First-principles data

1. CsSrSbBr6 (space group P312), (11-20) face, slab thickness = 3.8 Å: HSE12 (remark: doubtful: the cells may differ in a second way, such as a distortion that only some of them made, so their differences needn't come from the stated change) computed smallest valence-to-conduction band gap at the same k-point 3.266 eV
2. BiF2Cl (space group Cmcm), (001) surface, 7.2 Å film: HSEsol computed smallest valence-to-conduction band gap at the same k-point 4.612 eV